Simulation summary

6H-silicon carbide [P6_3mc] by GGA-PBEsol -> computed minimum direct band gap 3.027 eV [expt.: SiC (cubic, F-43m): smallest direct gap = 6.0 eV (300 K)]
BaZn2 [Imma] by LDA -> mean density of states in a window of roughly ±0.2 eV centred on EF 0.680 states/eV per atom
Ga3Al5As8 [P3m1], biaxially strained by +2.4% in the (11-20) plane by LDA -> mean atomic volume 23.1 Å³/atom
Ti2CuAl [P4/mmm], +0.5% biaxial strain in the (001) plane by r²SCAN -> length of lattice vector a 2.831 Å, c-axis lattice parameter 15.10 Å, theoretical density 5.112 g/cm3, nearest-neighbor distance averaged over all atoms 2.732 Å, minimum distance from Cu to its nearest neighbors 2.676 Å, longest Cu–neighbour distance in the first coordination sphere 2.831 Å
SnSiO4 [P2], +1.5% axial strain in the [100] direction by MACE-MPA-0 (machine-learned potential) -> total energy per atom referenced to zero strain 0.710 meV per atom, σ (uniaxial, tension positive) 1.017 GPa
Ga3AlN4 [P3m1], +1% biaxial strain in (10-10), no Poisson relaxation by GGA-PBEsol -> conduction-band effective mass 0.19 m_0
AuAlSe2, 2D form, strained +3% along both in-plane axes by GGA-PBE -> computed minimum direct band gap 0.772 eV
low kalsilite (KAlSiO4) by GGA-PBE (remark: doubtful: it includes the strain energy of another functional's geometry) -> enthalpy of formation -2.75 eV/atom [expt.: formation enthalpy = -2131.4 kJ/mol (kalsilite, 298.15 K)]
FeCo2Pt [C2/m] by GGA-PBEsol -> theoretical density 12.50 g/cm3, nearest-neighbor distance averaged over all atoms 2.508 Å, length of lattice vector a 5.016 Å, b-axis length 8.477 Å, c-axis lattice parameter 2.555 Å, conventional unit cell angle β 115.6 deg
CrNb3S6 [P6_322], biaxially strained by +0.5% in the (10-10) plane by PET-OMat-S (machine-learned potential) -> mean atomic volume 17.5 Å³/atom
CaMg2I6, 2D form by GGA-PBEsol -> E_vac − E_VBM 6.43 eV
ScBi2AlO6 [R3] by GGA-PBEsol -> mean atomic volume 13.0 Å³/atom
Pb2Ge5Si5 [P3m1], +1.6% biaxial strain in (0001), no Poisson relaxation by r²SCAN -> nearest-neighbor distance averaged over all atoms 2.446 Å, minimum distance from Si to its nearest neighbors 2.403 Å, longest Si–neighbour distance in the first coordination sphere 2.607 Å
Nb2CN [C2/m], -4.5% biaxial strain in the (001) plane, other dimensions held by PET-OMat-S (machine-learned potential) -> total energy per atom referenced to zero strain 115.2 meV per atom, direction-averaged in-plane stress σip (positive for tension) -41.13 GPa
InGaN2 [P-4m2] by GGA-PBE -> stiffness matrix element C44 98.38 GPa
NbVNi6 [C2/m], +1% axial strain in the [001] direction by GGA-PBEsol -> length of lattice vector a 8.071 Å, b-axis length 3.518 Å, c-axis lattice parameter 7.136 Å, theoretical density 9.057 g/cm3, nearest-neighbor distance averaged over all atoms 2.478 Å, minimum distance from Nb to its nearest neighbors 2.540 Å